DFT results

Within RPBE//r2SCAN+rVV10, the etch reaction LaCl3(s) + dmpe(g) → LaCl3(dmpe)(g) (dmpe = 1,2-bis(dimethylphosphino)ethane) of periodic bulk crystal of LaCl3 (P63/m) (remark: only r2SCAN+rVV10 has a lab check's verdict) is found to have an overall energy of reaction per atom etched of 0.22 eV. The reaction Co* + 2 Cl* + 2 CO(g) → CoCl2(CO)2(g) at the added Co atom (originally bonded to 4 Cl) on CoCl2(10-14) with a single CoCl2 unit added (1.49 nm^2 surface supercell) was studied in r2SCAN+rVV10 (remark: not checked against measurements; another spin state is close in energy), where its overall energy of reaction per atom etched equals -0.55 eV. Within rev-vdW-DF2//r2SCAN+rVV10, the etch reaction MgF2(s) + H2O(g) → MgF(OH)(g) + HF(g) of periodic bulk crystal of MgF2 (P42/mnm) (remark: only r2SCAN+rVV10 has a lab check's verdict) is found to have an overall energy of reaction per atom etched of 4.49 eV. The reaction Zr* + 4 F* + 3 SiBr4(g) → ZrFBr3(g) + 3 SiFBr3(g) at the added Zr atom (originally bonded to 6 F) on β-ZrF4(100) with one extra ZrF4 unit (1.54 nm^2 surface supercell) was studied in r2SCAN+rVV10 (remark: this method missed its lab check on which materials etch), where its overall energy of reaction per atom etched equals 0.92 eV.